[HSE06] pyrochlore Y2Mo2O7, W substitutional on Mo (W_Mo), 1/8 substitution: total spin moment ms of the cell = 16 μB, largest local magnetic moment (spin contribution) = 1.670 μB
[PBEsol] intermetallic CaLaCuGa in F-43m, No. 216: mean density of states in a window of roughly ±0.2 eV centred on EF = 0.675 states/eV per atom, Fermi-surface average of vF = 4.433 10⁵ m/s, arithmetic mean of the Voigt and Reuss shear moduli = 26.27 GPa, E_Hill = 67.64 GPa, C11 = 77.27 GPa, C12 = 40.87 GPa
[vdW-DF2] Hf2Mo3Ge4 (hafnium molybdenum germanide) in P21/c, No. 14: mean density of states in a window of roughly ±0.4 eV centred on EF = 0.643 states/eV per atom
[HSE06@PBE] LuF3 (lutetium fluoride) in Pm-3m, No. 221: calculated electronic band gap = 9.25 eV
[HSE06] alpha-Ge3N4, Zn substitutional on Ge (Zn_Ge) (site 1 of 2), 1/12 substitution: substitutional energy = 4.20 eV
[r²SCAN+rVV10] VBiO3 (vanadium bismuth oxide) in Pnma, No. 62, (100) surface plane, 8.4-Å-thick slab: largest local magnetic moment (spin contribution) = 1.690 μB
[r2SCAN] Zr2Si (zirconium silicide) in I4/mcm, No. 140: cell length a = 6.635 Å, length of lattice vector c = 5.289 Å, calculated density = 6.006 g/cc, average nearest-neighbor distance = 2.768 Å, mean interatomic distance between zirconium and its 15 nearest neighbouring atoms = 3.215 Å; vs experiment: a = 6.612 Å (tetragonal), density 6 g/cm³ (C16)
[HSE06] Rb2NaNiF6 (rubidium sodium nickel fluoride) in Fm-3m, No. 225: magnetic moment per atom = 0.10 Bohr magnetons per atom
[EAM (force field)] Ta8Pt in I4/mmm (remark: without LO-TO splitting): ω_max(Γ) = 152 cm⁻¹
[r2SCAN] ordered GaP0.4Sb0.6 in Imm2, No. 44: ΔEf = -0.30 eV per atom
[HSE06] CdSn3Se4 (cadmium tin selenide) in P4/mmm, No. 123, Bi substitutional on Sn (Bi_Sn) (site 2 of 2), 1/12 substitution (remark: doubtful: it includes the strain energy of another functional's geometry): substitutional energy = 0.59 eV
[BEEF-vdW] Rh6CoCuGa8 in I4/mmm: mean density of states in a window of roughly ±0.4 eV centred on EF = 0.433 states/eV per atom, spin polarisation in the vicinity of the Fermi level = -2.52 %, largest local magnetic moment (spin contribution) = 0.573 μB